DFT results

Within r2SCAN+rVV10, Mo3Te2Se4 (P3m1) is found to have a hydrostatic pressure coefficient of the energy gap of 21.8 meV/GPa, a calculated volume deformation potential of the band gap aV of -0.73 eV, a calculated dE_g^dir/d ln V of -2.01 eV and a bulk modulus of elasticity of 33.3 GPa.
Within r2SCAN, La8NiSn2 (C2/m) is found to have a reflectance (λ = 450 nm) of 54 %, a reflectance (λ = 550 nm) of 56 %, a reflectance (λ = 633 nm) of 57 % and a reflectance (λ = 650 nm) of 57 %.
Tin-119 Mössbauer spectra of Ca4In3Sn (P4/mmm) was studied in r2SCAN, where its Sn isomer shift δ (vs. CaSnO3 or SnO2) equals 2.25 mm/s, its Sn Mössbauer ΔEQ equals 0.25 mm/s, its Sn-site Vzz equals -3.06 ×10²¹ V/m² and its asymmetry parameter η of the Sn EFG tensor equals 0.00.
Within r2SCAN+rVV10, Ca4SbAsI2 (P2/m) is found to have an effective mass mn* for electrons 16° away from the a axis of 0.44 m₀, an effective mass of electrons along the crystallographic b axis of 0.46 m₀ and a me* at 16° from the ab-plane normal of 0.50 m₀.